Calculated properties

Q: What does GGA-PBE give for AlB₅N₆ in R3, No. 146 (under uniaxial strain of +1% in the [0001] direction)?
A: The strain energy per atom is 1.383 meV per atom and the uniaxial stress σ (positive in tension) is 6.508 GPa.

Q: What does r2SCAN+D3(BJ) give for ordered In₀.₅Ga₀.₅Sb in P3m1, No. 156?
A: The atomic volume is 31.5 Å^3/atom.

Task: estimate the WC result for NaTlZn2F6 in Pmm2 (at 2.5 GPa).
Answer: atomic volume 12.9 Å^3/atom

Task: estimate the GGA-PBEsol result for Ga3AlO6 in Cm (-2.25% biaxial strain in the (010) plane).
Answer: strain energy per atom 12.47 meV per atom and average in-plane stress (tensile positive) -8.413 GPa

Q: What does GGA-PBEsol give for CeLaO₃ in P3m1, No. 156 ((0001) plane strained biaxially by +2.4%)?
A: The atomic volume is 15.7 Å^3/atom.

Q: What does PBE+D3(BJ) give for S₄SnTi in P3̄m1, No. 164 ((0001) plane strained biaxially by +1.6%)?
A: The strain energy per atom is 4.591 meV per atom and the average in-plane stress (tensile positive) is 2.465 GPa.

Task: estimate the LDA (VWN)+SOC result for MoRuV₂ in Fm3̄m, No. 225 (P = 3 GPa) (remark: doubtful).
Answer: mean carrier speed at the Fermi energy 2.919 10⁵ m/s

Q: What does r2SCAN meta-GGA give for vacancy-ordered double perovskite Cs2PdBr6 in Fm-3m (remark: doubtful)?
A: The hole conductivity effective mass (directional harmonic mean) is 1.372 m0.

Q: What does GGA-PBEsol give for Ge₃N₈Zr₃ in R3, No. 146 ((0001) biaxial strain, ε∥ = +2%, ε⊥ = 0)?
A: The average electron effective mass is 2.06 m0.

Q: What does GGA-PBE give for divanadium pentasulfide in Cmmm, No. 65?
A: The formation energy is -0.40 eV/atom.

Task: estimate the GGA-PBEsol result for MgCu2S2Se in P3m1.
Answer: formation energy -0.50 eV/atom

Experiment gives unstrained GaSb (cubic, F-43m) a band gap of 0.72 eV (300 K).
Q: What does HSE06@PBE give for zinc blende gallium antimonide in F4̄3m, No. 216 (under uniaxial strain of -0.8% in the [001] direction)?
A: The theoretical direct band gap is 0.944 eV.

Task: estimate the GGA-PBE result for cesium manganese iodide in P6₃/mmc, No. 194 ((0001) biaxial strain, ε∥ = +3%, ε⊥ = 0).
Answer: magnetic moment 0.00 Bohr magnetons per atom

Q: What does vdW-DF-C09 give for hcp cadmium metal?
A: The electronic density of states near the Fermi level (within about 0.2 eV) is 0.264 states/eV per atom and the mean carrier speed at the Fermi energy is 12.23 10⁵ m/s.

Task: estimate the MACE-MPA-0 (machine-learned potential) result for Li₂S₄SnZn in Pmn2₁, No. 31.
Answer: Hill shear modulus 19.21 GPa, modulus of elasticity (Hill average) 49.61 GPa, ΔE relative to I4̄ 4.62 meV per atom, Hill-averaged Poisson ratio 0.291, polycrystalline P-wave velocity 4.594 km s⁻¹ and transverse elastic wave velocity in the polycrystal 2.493 km s⁻¹

Q: What does GGA-PBE give for PtPdTi2Ge4 in Pm?
A: The atomic volume is 17.0 Å^3/atom.